At the HSE06 ΔSCF level, a Hf atom (bonded to 6 O at 1.98 to 2.17 Å; 4.1 Å from the defect's centre; 3.3 Å into the amorphous Hf0.5Zr0.5O2 from the interface) at interstitial H (charge +2; spin moment 1 μB; 5.0 Å into the amorphous Hf0.5Zr0.5O2 from the interface) in a stack of a-Hf₀.₅Zr₀.₅O₂/a-SiO₂ stack (remark: atoms' shifts narrowly missed their lab check; one small model of the interface; the mean of any spin-split line; the frozen core made Hf's shifts 21% too large in test molecules) shows a core-level Hf 4f binding-energy shift (relative to the mean line inside the amorphous Hf0.5Zr0.5O2 without the defect) of 0.02 eV. According to RPBE//rev-vdW-DF2, a MoOI₃ surface species on tetragonal MoSi₂(110) with Mo and Si in the outermost layer (remark: the same calculation in rev-vdW-DF2 missed its lab check) has an adsorption energy (negative if bound) of -3.36 eV and a formation energy (against Mo(s), HI(g), H2O(g) and H2(g)) of -4.33 eV. According to r2SCAN-D4//ωB97X-D3(BJ), the gas-phase dissociative ionization e⁻ + Hf(CF3)(NMe2)3 → Hf(NMe2)3⁺ + CF3 + 2 e⁻ (remark: not checked against measurements) has a thermochemical threshold energy at 0 K of 8.78 eV. According to ωB97M-V/SMD//B3LYP-D4, the first saddle point on the reaction path for Al–As bond rupture by HBr in water-solvated Al(OH)₂(H₂O)-AsH₂ (cluster model for AlAs) (3 further explicit waters, etchant at 1 mol/L, its parts already together, direct path with no adduct; at this point: H transfer) has a Al-As Wiberg bond order (bond to the leaving group) of 0.72, an intrinsic atomic orbital charge on the central Al of 1.40 e and an intrinsic atomic orbital charge on the leaving As of -0.02 e. According to r2SCAN on HSE06 geometries, the Mo_Zr defect in monoclinic ZrO₂ (charge -1, spin 3/2, about C1 symmetry, nucleus: Zr with 7 O at 2.06 to 2.27 Å, 3.18 Å from the atom with the most spin) has a net spin on the atom (in its Voronoi cell) of 0.005 electrons. According to r2SCAN+rVV10, polar orthorhombic (Pca21) Hf0.5Zr0.5O2 ((011) film at +2% biaxial strain, one quasi-random Hf16Zr16O64 cell, uniform polarization reversal with oxygen crossing the cation planes, through Pbcm) has a mean travel of the anions relative to the cations of 0.737 Å and an effective charge of an anion over its travel of -2.05 e. According to r²SCAN, W substituting for Ni at the Σ3 (111)[1-10] symmetric tilt grain boundary in CsCl-type NiAl (7.04 solute atoms per nm²) has a shortest W-Al distance of 2.65 Å, a shortest W-Ni distance of 2.67 Å, a Bader charge of the W solute of -1.62 e and an expansion normal to the boundary, relative to the clean one of 0.27 Å. At the PBEsol level, 1L GaInSe₃ (α-In₂Se₃ prototype, bottom→top Se-Ga-Se-In-Se) (relaxed from a polar start, fourfold metal below and sixfold above) (remark: not checked against measurements) shows a calculated band gap of 0.43 eV. According to HSE06 on r2SCAN geometries, an O atom (bonded to 3 Ga and 1 Zn; 3.27 Å from the defect) at an O vacancy with one H 2.0 Å away (charge -1; as H on metal; the missing O was bonded to 2 Ga and 2 Zn; the metals nearest to the vacant site are Ga at 1.5 Å, Zn at 1.6 Å, Ga at 2.0 Å, Zn at 2.7 Å and Zn at 2.8 Å) in non-crystalline Ga-Zn oxide of metal composition Ga:Zn = 2:1 (remark: such values missed their lab check; a learned potential made the glass; metals trap two of the electrons) has a quadrupole coupling C_Q of ¹⁷O of -1.67 MHz. According to PBEsol on HSE06 geometries, a Mg_Al-B_Al pair in 2H-AlN (charge 0, spin 1/2, about Cs symmetry, nucleus: N with 4 Al at 1.88 to 1.89 Å, 2.9 Å from the atom with the most spin, mean of 2 alike) has an isotropic ¹⁴N hyperfine coupling a of 2.52 MHz, an axial ¹⁴N hyperfine coupling b (A∥ = a + 2b) of 2.93 MHz, a quadrupole coupling eQVzz/h of ¹⁴N of -0.18 MHz and a net spin on the atom (in its Voronoi cell) of 0.054 electrons. At the r2SCAN+rVV10//rev-vdW-DF2 level, Cp-covered Si/Ti-terminated Ti₅Si₃(0001) (1.44 nm² cell) (remark: not checked against measurements; run without spin, with rev-vdW-DF2's change with spin added) shows a mean formation energy per adsorbate (2.1 per nm², against CH4(g) and H2(g)) of 4.59 eV, a mean formation energy per adsorbate (3.5 per nm², against CH4(g) and H2(g)) of 5.53 eV and a mean formation energy per adsorbate (4.2 per nm², against CH4(g) and H2(g)) of 5.78 eV. At the PBEsol level, Ti randomly substituted for Ir in Ir in Fm-3m (5.8 per 100 lattice sites) shows a shortest distance from Ti to the nearest Ti of 2.83 Å, a shortest distance from Ti to the nearest Ir of 2.60 Å and a shortest distance from Ir to the nearest Ir of 2.64 Å. According to LDA on r2SCAN+rVV10 geometries, a ferroelectric Pca2_1 HfO₂(001) film sandwiched between W(110) electrodes under short-circuit conditions (8 cation planes thick, bcc W strained to fit the film, abrupt single-domain model, polarization counted from cubic fluorite, with 1/2 H added for each outermost cation at its top interface, polarized away from the top interface) (remark: not checked against measurements; includes any change in the interface's reconstruction) has an energy change from the stoichiometric interface (relative to H2 at 0 K, uncorrected) of -0.67 eV per H added. At the optB88-vdW//rev-vdW-DF2 level, the reaction CHCCHCHCHCC* → CCCHCHCHCC* + H* on Rh(100) (remark: the same calculation in rev-vdW-DF2 missed its lab check) shows an activation barrier from the adsorbed reactant of 0.98 eV. According to HSE06//r2SCAN+rVV10, O-adsorbed GaAs(110) (θ = 4.4 O/nm², initially adsorbate-free surface) (1.35 nm² cell) (remark: a rebuilt layer, which a real surface needn't reach; r2SCAN+rVV10 missed its lab check on level shifts) has a shift of the vacuum level from the unmodified surface (against the potential deep in the slab) of 0.06 eV. At the r²SCAN level, F on O's site in amorphous Ga-Zn oxide (Ga:Zn = 5:1) (at an O site originally bonded to Ga at 1.90 Å, Ga at 1.92 Å, Zn at 2.01 Å, Zn at 2.12 Å) (remark: a learned potential made the glass; not checked against measurements; one site in one model; one of its charges may have a lower form; includes a lasting rearrangement of the glass) shows a transition level below conduction band (+1/-1) of -0.60 eV. According to rev-vdW-DF2//r2SCAN+rVV10, the ligand transfer F* + Zn(C2H5)2 → C2H5* + ZnF(C2H5), which hands C2H5 to the added Zr atom (originally bonded to 6 F) on β-ZrF₄(100) decorated with a single ZrF₄ unit (1.54 nm² cell) (remark: r2SCAN+rVV10 missed its lab check on barriers; a lower path may exist; the product has a lower form) has an overall barrier (largest rise from any state to a later one, desorption included) of 2.04 eV. At the DD-RSH-CAM level, the Ta_Sc defect in cubic Sc₂O₃ (on the 24d site with 6 O neighbours at a mean 2.12 Å) shows a distance from the Ta atom to its nearest neighbour, O (charge -1) of 1.96 Å, a displacement of the Ta atom from the lattice site (charge -1) of 0.43 Å, a distance from the Ta atom to its nearest neighbour, O (charge -2) of 2.03 Å, a displacement of the Ta atom from the lattice site (charge -2) of 0.48 Å, a distance from the Ta atom to its nearest neighbour, O (charge -3) of 2.01 Å and a displacement of the Ta atom from the lattice site (charge -3) of 0.55 Å. At the r²SCAN level, an O atom (of a hydroxyl; neighbours In at 2.30 Å (which has 6 O), In at 2.31 Å (6 O); H at 0.975 Å; 0.98 Å from the defect) at interstitial H (charge -1; as a hydroxyl; nearest metals In at 2.7 Å, In at 2.8 Å, Zn at 2.9 Å, In at 3.2 Å and In at 3.3 Å) in amorphous indium gallium zinc oxide with an atomic ratio of In:Ga:Zn = 10:1:1 (remark: such values missed their lab check; a learned potential made the glass; it may ionize in a larger cell; metals trap two of the electrons, and in HSE06 such forms are almost never as stable as charge +1; the sign means little, as η is near 1) shows a quadrupole coupling C_Q of ¹⁷O of -6.40 MHz and a field-gradient asymmetry η of 0.93. At the DD-r2SCAN level, an Y_Al-C_O pair in corundum (Al₂O₃) (in its lowest form at each charge) (remark: the supercell may bias an open shell's anisotropy; not checked against measurements) shows a lowest principal value of the elastic dipole (positive if it expands the crystal) (charge 0) of 22.7 eV, a middle principal value of the elastic dipole (positive if it expands the crystal) (charge 0) of 30.8 eV and a highest principal value of the elastic dipole (positive if it expands the crystal) (charge 0) of 40.3 eV. At the TASK level, substitutional In on an Hf site near the amorphous HfO₂/amorphous InGaZn₄O₇ interface (1.1 Å into the amorphous HfO2 from interface 2, at a site bonded to 6 O) (remark: one site in one model; involves a charge at which the stack's own anions bond to each other; not converged with the cell's size; the same calculation in HSE06 missed its lab check) shows an effective correlation energy U (charge 0) of -0.11 eV. At the HSE06 level, a Zn_Ga-B_Ga pair in wurtzite GaN (charge 0, spin 1/2, about C1 symmetry, nucleus: N with 4 Ga at 1.94 to 1.96 Å, 2.98 Å from the atom with the most spin) shows a net p spin on the atom (in its PAW sphere) of 0.032 electrons. According to HSE06, the Clᵢ defect in GaAl₃P₄ (gallium aluminum phosphide) in P-43m (an ordered alloy) (remark: a lower state may be missing; this method missed its lab check) has a highest stable charge of 1 e and a lowest stable charge of -1 e. According to r2SCAN+rVV10, the band of the bend of OH bonded to Si (the highest in wavenumber of 3 such; one mode per cell) at the reacting site before the step O-H* + SiH3(NiPr2) → O-SiH3* + HNiPr2 on amorphous SiO₂ with 4.1 OH/nm² (1.5 nm² cell) (remark: not checked against measurements; one small patch, and a learned potential made the glass) has an infrared intensity (per cell, field normal to the surface) of 12 km/mol. At the rev-vdW-DF2//r2SCAN+rVV10 level, the reaction O-H* + GeF4 → O-GeF3* + HF (first ligand exchange) on hydroxylated monoclinic HfO₂(-111) surface bearing 2.3 terminal OH and 2.3 bridging OH per nm² (1.31 nm² cell) (remark: not checked against measurements) shows a reaction energy (from the separated reactants to the separated products) of -1.52 eV, a reaction energy (from the separated reactants to the adsorbed products, before desorption) of -2.19 eV and a desorption energy of the gaseous product of 0.67 eV. According to G0W0@ωB97X-D3(BJ)//ωB97X-D3(BJ), gaseous Ga(allyl)3 (name: tris(allyl)gallium) (remark: not checked against measurements) has a binding energy of occupied level 8 (counted from the highest, with levels of like energy grouped) of 14.4 eV, a binding energy of occupied level 9 (counted from the highest, with levels of like energy grouped) of 14.5 eV, a binding energy of occupied level 10 (counted from the highest, with levels of like energy grouped) of 15.8 eV, a binding energy of occupied level 11 (counted from the highest, with levels of like energy grouped) of 16.0 eV, a binding energy of occupied level 12 (counted from the highest, with levels of like energy grouped) of 18.4 eV and a binding energy of occupied level 13 (counted from the highest, with levels of like energy grouped) of 21.6 eV. According to RPBE//rev-vdW-DF2, the reaction Cu(Me-amd)* → Cu* + Me-amd* on Al-terminated θ-CuAl2(001) precovered with 6.2 C2H5 per nm² (1.46 nm² cell, Me-amd: N,N'-dimethylacetamidinate) (remark: the layer has a lower arrangement that the search missed; the barrier may be far too high, as the path may not begin at the reactant's lowest pose; the saddle has no imaginary mode on a rigid slab; the surface itself rearranges; the clean surface was searched harder than the layer) has an energy of the transition state less that on the clean surface, both relative to the gas of 3.61 eV. At the LAK on r2SCAN geometries level, a Zn atom (with a share of the trapped electrons; neighbours O at 1.86, 1.92 and 1.93 Å; nearest metal Zn at 2.81 Å; 3.41 Å from the defect) at an O vacancy (charge 0; the missing O was bonded to 4 Zn; nearest metals Zn at 1.6 Å, Zn at 1.7 Å, Zn at 1.8 Å, Zn at 2.0 Å and Zn at 3.4 Å) in non-crystalline In-Zn oxide of metal composition In:Zn = 1:5 (remark: such values missed their lab check; a learned potential made the glass) shows a quadrupole coupling C_Q of ⁶⁷Zn of 55.7 MHz and a field-gradient asymmetry η of 0.22. According to HSE06, a near-interface O interstitial at HfO₂ on GaN(0001) (3.5 Å into the amorphous HfO2 from interface 1, the Ga face, (0001), of GaN against HfO2, bonded to 3 Hf + 1 O at charge 0, bonded to 4 Hf at charge -2) (remark: one site in one model; this method missed its lab check) has an isotropic O-17 hyperfine coupling of the atom with the most spin (charge state -1) of -95.9 MHz. According to G₀W₀@r2SCAN + r2SCAN relaxation energies, the Taᵢ defect in Si₂CN₄ in Aea2 (remark: a lower state may be missing; spin-orbit coupling matters here, and is left out; less sure for a partly filled d or f shell; a charge may not be stable; an unsure finite-size correction; the carriers may be the host's own; the host's gap may be too narrow; not converged with the cell's size; not checked against measurements) has a transition level above valence band (+4/+3) of 0.46 eV. At the r2SCAN+rVV10 level, a ferroelectric Pca2_1 ZrO₂(001) film sandwiched between W(110) electrodes under short-circuit conditions (8 cation planes thick, bcc W strained to fit the film, abrupt single-domain model, polarization counted from cubic fluorite, with 1/2 O added and 1/2 H added for each outermost cation at its top interface) (remark: not checked against measurements) shows a difference between the polarities in the two interfaces' mean electron barrier (polarized up minus down) of -0.23 eV, an energy difference between the polarities (polarized up minus down) of 0.09 J/m² and a voltage on the top electrode that makes both polarities equally stable (to first order) of -0.08 V. At the HSE06 level, an O vacancy plus Cl close to the interface between orthorhombic-phase HfO₂(100) and amorphous SiO₂ (0.7 Å into the orthorhombic HfO2 from interface 1) (remark: one site in one model; this method missed its lab check) shows a transition level above valence band of orthorhombic HfO2 (+1/-1) of 5.51 eV.